Simulation summary

Formula & Space group & Method & Cell volume per atom [A^3/atom] \\
\hline
Nb2 O6 S2 Ti1 V1 & Amm2, orthorhombic & r2SCAN meta-GGA & 12.8 \\
Sr2Ni2As2N & C2/m & PET-OMat-S (machine-learned potential) & 19.2 \\
As1 Nb1 P2 Ta2 & Amm2, orthorhombic & r2SCAN meta-GGA & 16.4 \\
Au1 Nb5 & Cmmm, orthorhombic & SevenNet-l3i5 (machine-learned potential) & 18.3 \\
Ga1 Mg8 & I4/mmm, tetragonal & GGA-PBEsol & 21.5 \\
Mg1 S4 Te1 Zn4 & R3m, rhombohedral & r2SCAN meta-GGA & 21.9 \\
WFe2Al & P4/mmm & EAM (force field) & 13.7 \\
ordered CdS$_{0.75}$Se$_{0.25}$ & Pmmm, orthorhombic & GGA-PBEsol & 20.4 \\